RPBE + transition-state theory with a kT/h prefactor predicts that O-vacancy defect near the interface between Al<sub>2</sub>SiO<sub>5</sub> and GaN(0001) (5.0 Å into the amorphous Al2SiO5 from interface 1, the Ga face, (0001), of GaN against Al2SiO5, total charge 0, reaction: the O vacancy + H2 → 2 H on its cations) (remark: one path at one site in one model; may include a change elsewhere in the stack; not checked against measurements) has a log10 of the zero-point-corrected forward rate per second (at 125 °C) of -8.8, a log10 of the zero-point-corrected forward rate per second (at 400 °C) of 0.3, a log10 of the zero-point-corrected reverse rate per second (at 125 °C) of -14.0 and a log10 of the zero-point-corrected reverse rate per second (at 400 °C) of -2.8.

HSE06 on r2SCAN+rVV10 geometries gives a free-standing fluorite (Fm-3m) CeO<sub>2</sub>(100) slab with 6 cation layers (with 1 NH in place of 1 O per face in a 29 Å² surface unit cell) (remark: this method missed its lab check; sensitive to the arrangement of H; the k-mesh can miss a band edge) an ionisation energy (from the bulk band edge, mean of both faces) of 7.63 eV.

r2SCAN+rVV10//rev-vdW-DF2 predicts that the reaction Al(N(CH3)2)I* → AlI* + N(CH3)2* on Al/Cu-terminated θ-CuAl2(101) (remark: the same calculation in rev-vdW-DF2 missed its lab check) has an activation barrier from the adsorbed reactant of 0.83 eV.

r²SCAN gives cubic Al-Sc compound Al<sub>3</sub>Sc (space group Pm-3m) (L12 structure, shear along [11-2] on (111) at a constant pressure of 4 GPa, other stresses relaxed, stress and strain taken relative to the hydrostatic state) a volume change (at 19.8% shear strain) of 2.0 %, a volume change (at 21% shear strain) of 2.2 %, a volume change (at 22.8% shear strain) of 2.4 % and a volume change (at 24.5% shear strain) of 2.6 %.

r²SCAN predicts that the Cu<sub>Si</sub> defect in orthorhombic iridium silicide IrSi (space group Pnma) (chemical potentials bounded by the elemental phases or spontaneous vacancy formation, competing compounds not considered) (remark: not checked against measurements) has a solution energy (Ir-rich, Cu from bulk Cu) of 1.18 eV and a solution energy (Si-rich, Cu from bulk Cu) of 2.65 eV.

r2SCAN+rVV10 gives V- and N-doped o-ZrO<sub>2</sub> (Pca2₁), V on 3.12% of cation sites and N on 1.56% of anion sites (0 GPa, one Zr<sub>31</sub>VO<sub>63</sub>N quasirandom supercell, spatially uniform +P to −P switching, cross-plane oxygen motion through Pbcm) (remark: this method missed its lab check; real films switch at far lower fields) an intrinsic coercive field from the path's steepest slope (forward) of 12.7 MV/cm and an intrinsic coercive field from the path's steepest slope (backward) of 12.7 MV/cm.

r2SCAN+rVV10 predicts that a surface F atom (bonded to Al; 0.1 Å below the adsorbate-free surface's top heavy atom; one of 3 alike) beside intact adsorbed HBr on AlN(0001), with three F for every four top Al atoms (coverage 1.00 per nm²) (remark: the slab has an unscreened polarization field; at best metastable, as a reacted form is lower; a bond of the surface opens) has a bond length F-Al of 1.66 Å.

r2SCAN+rVV10//rev-vdW-DF2 gives the reaction Ni(CH2CHCH2)(Cp)* + H* → Ni(CH2CHCH2)* + CpH* on Ni-terminated δ-Ni2Si(100) (axes b < a < c) precovered with 7.6 H per nm² (1.05 nm² cell) (remark: the same calculation in rev-vdW-DF2 missed its lab check on clean surfaces' barriers; the layer rearranges into a higher form than its reference, and a lower one may exist; an adsorbate's ring lies on the surface, and has nearly left its metal; the barrier may be too low, as DFT didn't follow the whole path; DFT didn't follow the whole path) an activation barrier from the separately adsorbed reactants of 0.50 eV.